First-principles data

r2SCAN+rVV10 predicts that EtSH adsorbed on bare θ-TaN(0001), ending in Ta (coverage 1.12 × 10¹⁴ cm⁻², molecular state) (remark: the surface is metastable, as it has a lower form; at best metastable, as a reacted form is lower in r2SCAN+rVV10) has a length of the shortest adsorbate-to-surface S-Ta bond of 2.45 Å, a largest change in S-H bond length on adsorption of 0.033 Å and a largest change in S-C bond length on adsorption of 0.022 Å.